| Formula | Symmetry | Functional | Mixing energy relative to Si and Sn in the Fd3̄m structure [meV atom⁻¹] |
|---|---|---|---|
| SnSi3 | P-4m2 | GGA-PBE | 126.7 |